With r²SCAN+D3(BJ)-ATM, we obtain for neutral V<sub>Ag</sub> (site 3 of 6) in Ag<sub>10</sub>SbPS<sub>8</sub> (Cm) (40-site supercell, all Δμ = 0 relative to the elemental phases) (remark: doubtful: it includes the strain energy of another functional's geometry) a defect formation enthalpy ΔH<sub>f</sub> of 0.60 eV. Calculations on neutral V<sub>Ga</sub> (site 4 of 4) in In<sub>2</sub>Ga<sub>2</sub>S<sub>2</sub>TeSe (P31m) (24-site supercell, all Δμ = 0 relative to the elemental phases) with PBEsol+D3 (remark: doubtful: it includes the strain energy of another functional's geometry) yield a defect formation enthalpy ΔH<sub>f</sub> of 2.85 eV. With DFT-PBEsol, we obtain for a neutral Sn-on-Si antisite in SnSi2Ge3 (I-4m2) (under +1% of biaxial strain in the (001) plane, 54-atom cell, from the pure elements) a defect formation enthalpy ΔH<sub>f</sub> of 0.05 eV. Calculations on neutral V<sub>In</sub> (site 1 of 2) in In<sub>2</sub>AlP<sub>3</sub> (P3m1) (24-site supercell, all Δμ = 0 relative to the elemental phases) with DFT (r2SCAN) (remark: doubtful: it includes the strain energy of another functional's geometry) yield a defect formation enthalpy ΔH<sub>f</sub> of 4.87 eV. Calculations on neutral La<sub>Y</sub> in LaYO<sub>3</sub> (P3m1) (30-site supercell, all Δμ = 0 relative to the elemental phases) with SevenNet-0 (machine-learned potential) yield a defect formation enthalpy ΔH<sub>f</sub> of 0.11 eV. Calculations on a neutral N vacancy (site 8 of 8) in GeSi5N8 (Pm) (28-atom cell, from the pure elements) with DFT (LDA) (remark: doubtful: it includes the strain energy of another functional's geometry) yield a defect formation enthalpy ΔH<sub>f</sub> of 6.19 eV. Calculations on neutral V<sub>Ge</sub> in a sheet of ordered Sn<sub>0.5</sub>Ge<sub>0.5</sub>C (32-site supercell, all Δμ = 0 relative to the elemental phases) with DFT-PBE (remark: doubtful: it includes the strain energy of another functional's geometry) yield a defect formation enthalpy ΔH<sub>f</sub> of 6.94 eV. With DFT-PBEsol, we obtain for neutral V<sub>N</sub> (next to 1 Al and 5 Sc) in ordered Sc<sub>0.75</sub>Al<sub>0.25</sub>N (C2/m) (32-site supercell, all Δμ = 0 relative to the elemental phases) a defect formation enthalpy ΔH<sub>f</sub> of 3.48 eV. Calculations on neutral V<sub>As</sub> in Sr<sub>2</sub>AsH (P4/mmm) (32-site supercell, all Δμ = 0 relative to the elemental phases) with SevenNet-0 (machine-learned potential) yield a defect formation enthalpy ΔH<sub>f</sub> of 2.58 eV. Calculations on neutral V<sub>N</sub> in ordered W<sub>0.5</sub>Mo<sub>0.5</sub>N (P6<sub>3</sub>/mmc) (32-site supercell, all Δμ = 0 relative to the elemental phases) with DFT-PBE (remark: doubtful: it includes the strain energy of another functional's geometry) yield a defect formation enthalpy ΔH<sub>f</sub> of 1.73 eV. With DFT-PBE, we obtain for neutral V<sub>Ti</sub> in TiMo<sub>2</sub>Si<sub>6</sub> (C222) (36-site supercell, all Δμ = 0 relative to the elemental phases) a defect formation enthalpy ΔH<sub>f</sub> of 3.05 eV. Calculations on neutral Ta<sub>Nb</sub> in TaNbWC<sub>3</sub> (I4mm) (30-site supercell, all Δμ = 0 relative to the elemental phases) with DFT (r2SCAN) (remark: doubtful: it includes the strain energy of another functional's geometry) yield a defect formation enthalpy ΔH<sub>f</sub> of -0.08 eV. With PBE+D3(BJ), we obtain for neutral H<sub>i</sub> in Al<sub>6</sub>P<sub>5</sub>N (P31m) (36-site supercell, all Δμ = 0 relative to the elemental phases) (remark: doubtful: it includes the strain energy of another functional's geometry) a defect formation enthalpy ΔH<sub>f</sub> of 1.61 eV. Calculations on a neutral Pb vacancy in Pb2SSe (R-3m) (28-atom cell, from the pure elements) with optB88-vdW (remark: doubtful) yield a defect formation enthalpy ΔH<sub>f</sub> of 2.81 eV. With DFT (r2SCAN), we obtain for a neutral O interstitial in SnGe6Si3 (R3m) (30-atom cell, from the pure elements) a defect formation enthalpy ΔH<sub>f</sub> of -2.31 eV. Calculations on neutral V<sub>Se</sub> in GeSnSSe (R3m) (28-site supercell, all Δμ = 0 relative to the elemental phases) with MACE-MPA-0 (machine-learned potential) yield a defect formation enthalpy ΔH<sub>f</sub> of 1.15 eV. Calculations on neutral V<sub>Zn</sub> in ZnSnN<sub>2</sub> (R3m) (28-site supercell, all Δμ = 0 relative to the elemental phases) with PET-OMat-S+D3(BJ) (machine-learned potential) yield a defect formation enthalpy ΔH<sub>f</sub> of 4.64 eV. Calculations on neutral V<sub>Si</sub> (site 1 of 4) in ordered Sn<sub>0.1</sub>Si<sub>0.4</sub>Ge<sub>0.5</sub> (R3m) (30-site supercell, all Δμ = 0 relative to the elemental phases) with DFT-PBEsol yield a defect formation enthalpy ΔH<sub>f</sub> of 2.48 eV. Calculations on neutral Ge<sub>Si</sub> in ordered Ge<sub>0.75</sub>Si<sub>0.25</sub>O<sub>2</sub> (C2/m) (48-site supercell, all Δμ = 0 relative to the elemental phases) with r²SCAN+rVV10 (remark: doubtful: it includes the strain energy of another functional's geometry) yield a defect formation enthalpy ΔH<sub>f</sub> of 3.07 eV. With DFT-PBE, we obtain for neutral Si<sub>Ge</sub> in Zn<sub>2</sub>GeSiN<sub>4</sub> (Pc) (32-site supercell, all Δμ = 0 relative to the elemental phases) a defect formation enthalpy ΔH<sub>f</sub> of -2.28 eV. Calculations on neutral Fe<sub>La</sub> in La<sub>2</sub>RuFeSi<sub>2</sub> (P-4m2) (24-site supercell, all Δμ = 0 relative to the elemental phases) with MACE-MPA-0 (machine-learned potential) yield a defect formation enthalpy ΔH<sub>f</sub> of 2.36 eV. Calculations on neutral In<sub>Ag</sub> in chalcopyrite AgInS<sub>2</sub> (32-site supercell, all Δμ = 0 relative to the elemental phases) with WC (remark: doubtful: it includes the strain energy of another functional's geometry) yield a defect formation enthalpy ΔH<sub>f</sub> of 0.79 eV. Calculations on neutral V<sub>Li</sub> (next to 8 Li) in Li<sub>3</sub>Ag (Fm-3m) (supercell size: 32 atoms, chemical potential limit: Ag-rich) with MACE-MPA-0 (machine-learned potential) yield a defect formation enthalpy ΔH<sub>f</sub> of 0.17 eV. Calculations on neutral V<sub>Mo</sub> in TaMoS<sub>3</sub>Se (P3m1) (24-site supercell, all Δμ = 0 relative to the elemental phases) with DFT-PBEsol (remark: doubtful: it includes the strain energy of another functional's geometry) yield a defect formation enthalpy ΔH<sub>f</sub> of 5.63 eV.